{"compound": "HfNiAl", "space_group": "Imma", "system": "(103) surface, no spin", "method": "r2SCAN", "WF [eV]": 4.18}
{"compound": "PdGe11O24", "space_group": "P1", "method": "r²SCANh", "magnetization M [μ_B/atom]": 0.00}
{"compound": "(221)-oriented BaO8Rb4SrTh2 surface", "space_group": "C2/m", "method": "G₀W₀@r²SCAN, with the vacuum from r²SCAN", "G₀W₀ ionization energy (IE) of the lowest-energy facet [eV]": 4.65, "G0W0 electron affinity [eV]": -0.38}
{"compound": "CsLa2AgSe4", "space_group": "Cmcm", "method": "r²SCAN+rVV10", "mean atomic volume [Å^3/atom]": 31.1}
{"compound": "CuNaSe4Y2", "space_group": "Cmcm", "method": "r2SCAN", "mean atomic volume [Å^3/atom]": 24.3}
{"compound": "Ba7RuBi2", "space_group": "Cmc21", "system": "(110) surface", "method": "RPBE", "remark": "relaxed again to a volume 11% larger than its try's", "N adsorption energy (RPBE) [eV]": -0.64}
{"compound": "Nd8TaO4(AsO4)7", "space_group": "P1", "method": "r2SCAN", "mass per unit volume [g/cc]": 6.10, "energy relative to competing phases [meV/atom]": 29}
{"compound": "Co4Ga3Y5", "space_group": "Pm", "method": "r2SCAN", "mean atomic volume [Å^3/atom]": 19.4}
{"compound": "(001)-oriented GaIr4Ta3 surface", "space_group": "P2/m", "system": "sites: 1", "method": "RPA, on RPBE's structures", "ΔE_H* (RPA) [eV]": -0.38}
{"compound": "HfO4Si", "space_group": "I41/amd", "system": "start: r²SCAN", "method": "GW (G₀W₀@r²SCAN)", "calculated band gap Eg [eV]": 8.22, "expt.": "HfO4Si (amorphous): band gap = 6.0 eV"}
{"compound": "(011)-oriented CsNbO6Te surface", "space_group": "Imma", "method": "r2SCAN", "surface energy [J/m2]": 1.11}
{"compound": "IrO4Sc", "space_group": "P21/c", "method": "r2SCAN", "mean atomic volume [Å^3/atom]": 11.2}